Simulation summary

When Al on Ge's site in alpha-quartz GeO2 (P3121) is calculated with r2SCAN with HSE06 band edges + a polaron self-interaction correction (remark: this method missed its lab check on levels), the zero-phonon transition energy for electron capture by the q = 0 defect is 3.23 eV, the reorganisation energy λ for electron capture by a centre of charge 0 is 1.13 eV, the avg. phonon energy (e⁻ capture at q = 0) is 68 meV, the lower bound on the Huang–Rhys factor S for electron capture in charge state 0 is 16.7, the classical ΔEb for nonradiative electron capture at charge 0 is 0.98 eV and the emission FWHM at 300 K for electron capture in charge state 0 is 0.70 eV.
When gaseous WBr3⁻ (quintet, anion of: tungsten tribromide) is calculated with ωB97X-D3(BJ), the Hirshfeld charge q(W) is 0.08 e, the Hirshfeld q_min(Br) is -0.37 e, the highest q_Hirshfeld among the Br atoms is -0.34 e, the Hirshfeld atomic spin population of tungsten is 3.51, the lowest Hirshfeld spin population (Nα − Nβ) on one Br atom is 0.14 and the most positive spin population of an individual bromine atom from Hirshfeld analysis is 0.17.
When a Cl atom (bonded to Ga, and to Ru of the surface; one of 3 alike) of intact adsorbed GaCl3 on Ru(0001) (clean surface) (at a coverage of 0.99/nm²) is calculated with RPBE ΔSCF on r2SCAN+rVV10 geometries (remark: its lab check passed, but had no case like this; at best metastable, as a reacted form is lower), the Cl 2p3/2 core-level binding energy relative to EF (calibrated against one experimental peak) is 198.62 eV.
When Mg and Ti co-doped wurtzite AlN (8.33% and 8.33% of cation sites, respectively) ((0001) film, equibiaxial strain +1%, one SQS realization, cell contents Al40Mg4Ti4N48) is calculated with PBEsol (remark: not checked against measurements), the stiffened longitudinal acoustic velocity along c is 9.62 km s⁻¹.